According to detailed balance with unit sticking on optB88-vdW//rev-vdW-DF2, Si(CH3)3(OC(CH3)(CHC(CH3)(O))) on a (110)-oriented molybdenum surface (remark: the same calculation in rev-vdW-DF2 missed its lab check on binding energies) has a log10 of the rate constant for desorption in s⁻¹ at 200 °C of -15.1, a log10 of the rate constant for desorption in s⁻¹ at 300 °C of -8.8 and a log10 of the rate constant for desorption in s⁻¹ at 400 °C of -4.4.